Simulation summary

When a surface Ir atom (bonded to 9 Ir, and to 2 N of the adsorbate; 0.3 Å above the adsorbate-free surface's top heavy atom) beside the adsorbed product of the step N2H4 → NH2* + NH2* (N2H4 dissociates at its N-N bond) on clean Ir(111) surface (adsorbed at a surface density of 0.98 × 10¹⁴ per cm²) is calculated with RPBE ΔSCF on r2SCAN+rVV10 geometries (remark: the product may have lower forms), the EB(Ir 4f7/2) (EF = 0, calibrated to one experimental line) is 60.94 eV and the Ir 4f7/2 binding energy shift relative to the substrate peak is 0.14 eV.